Calculated properties

1. ZrGeO4 (space group Pmn21), +1.5% biaxial strain in the (100) plane: r2SCAN longest Zr bond length in the first coordination shell 2.174 Å, out-of-plane strain ε_⊥ for the (100) orientation -1.043 %
2. ZrNb2MoN4 (space group Cm), +1% biaxial strain in the (100) plane: r2SCAN longest Zr bond length in the first coordination shell 2.324 Å, out-of-plane strain ε_⊥ for the (100) orientation -0.569 %
3. ordered Zr₀.₂₅Ti₁.₇₅N (space group Cm), +2% biaxial strain in the (001) plane: PBEsol longest Zr bond length in the first coordination shell 2.201 Å, out-of-plane strain ε_⊥ for the (001) orientation -1.876 %
4. BaPbZr2O6 (space group Pmm2), +1.6% uniaxial strain along [001]: PBEsol longest Zr bond length in the first coordination shell 2.266 Å, mean lateral strain ε_lat -0.427 %